First-principles data

When SbPS3 (Pmn21) is calculated with HSEsol, the calculated bandgap is 1.28 eV.
We ran HSE12s on Re₄YSi₂ (P4₂/mnm) and found that its calculated bandgap is 0.00 eV.